Computed values

With DFT (r2SCAN), we obtain for copper replacing aluminum in NiAl in Pm-3m, no. 221 (rich limits set by the pure elements or spontaneous vacancies, ignoring other compounds) (remark: not checked against measurements) an E_sol(Cu), Ni-rich, μ_Cu = E_bulk(Cu) of -0.12 eV and an E_sol(Cu), Al-rich, μ_Cu = E_bulk(Cu) of 0.94 eV.
Calculations on gallium replacing silicon in NiSi in Pnma, no. 62 with PBEsol on r2SCAN geometries (remark: not checked against measurements) yield a Ga impurity formation energy, referenced to bulk Ga and bulk Si of 0.33 eV.
Calculations on one H2 molecule in amorphous-phase Al2SiO5 (at one cell's lowest site, centred 2.37 Å from the nearest atom of the undisturbed glass, closest contact H to O 2.27 Å) with PBE0-D3(BJ) on r2SCAN+rVV10 geometries (remark: not checked against measurements; a learned potential made the glass) yield an energy of solution from the gas phase (negative if energetically favourable) of -0.22 eV.
With DFT (r2SCAN), we obtain for germanium replacing silicon in TiSi2 in Fddd, no. 70 (rich limits set by the pure elements or spontaneous vacancies, ignoring other compounds) (remark: not checked against measurements) an E_sol(Ge), Ti-rich, μ_Ge = E_bulk(Ge) of -0.48 eV and an E_sol(Ge), Si-rich, μ_Ge = E_bulk(Ge) of 0.32 eV.
Calculations on an extra Na atom in amorphous MgAl2O4 (charge +1, Fermi level at mid-gap, mean over cells' lowest sites) with HSE06 on r2SCAN geometries (remark: not checked against measurements; a learned potential made the glass) yield an E_sol (ref. free Na atom) of -2.70 eV.
With r2SCAN+rVV10, we obtain for one triplet O2 molecule in a-Si:H with 10 at.% H (H12Si108 model) (at one cell's lowest site, centred 2.8 Å from the nearest atom of the undisturbed glass, closest contact O to Si 2.49 Å) (remark: not checked against measurements; a learned potential made the glass; the search can miss sites where the gas takes an electron or reacts; for the intact gas, which may also react with the glass; the gas is partly an ion, which semilocal DFT favours; some of the gas's spin passes to the glass) an energy of solution from the gas phase (negative if energetically favourable) of 0.05 eV and a zero-point energy (ZPE) contribution to the energy of solution of 0.02 eV.
Calculations on one HCl molecule in organosilicate glass (SiCOH) with CH2 as a quarter of its bridges (modelled as Si32C16O48H32) (at one cell's lowest site, centred 2.56 Å from the nearest atom of the undisturbed glass, closest contact H to O 1.74 Å) with PBE0-D3(BJ) on r2SCAN+rVV10 geometries (remark: not checked against measurements; the glass is a bond-switching model) yield an energy of solution from the gas phase (negative if energetically favourable) of -0.47 eV.
With DFT (r2SCAN), we obtain for an interstitial fluorine atom in W in Pm-3n, no. 223 (most stable site, F next to 5 W, F taken from HF with release of H2) (remark: not checked against measurements) a solution energy without ZPE correction of 4.84 eV and a ZPE-corrected solution energy of 4.80 eV.
With DFT (r2SCAN), we obtain for an extra Li atom in amorphous ZrSiO4 (charge +1, Fermi level at mid-gap, mean over cells' lowest sites) (remark: not checked against measurements; a learned potential made the glass) an incorporation energy with respect to bulk Li of -3.00 eV and an E_sol (ref. free Li atom) of -4.58 eV.
With r2SCAN+rVV10 on rescaled r2SCAN geometries, we obtain for oxygen trapped by the silicon vacancy in IrSi in Pnma, no. 62 (O next to 2 Si and 1 Ir, including the vacancy's formation, O taken from O2 gas, removed Si referred to the pure element) (remark: not checked against measurements) a solution energy without ZPE correction of 2.42 eV and a dissolution energy with r2SCAN zero-point correction of 2.44 eV.
With DFT (r2SCAN), we obtain for aluminum replacing titanium in TiTaN2 in I4_1/amd, no. 141 (an ordered alloy) (remark: not checked against measurements) an Al impurity formation energy, referenced to bulk Al and bulk Ti of 1.42 eV.
Calculations on Ru interstitial in a-Ta39Al14N47 (relaxed from the largest voids, mean over sites) with RPBE on r2SCAN geometries (remark: not checked against measurements; a learned potential made the glass) yield an incorporation energy with respect to bulk Ru of 1.60 eV.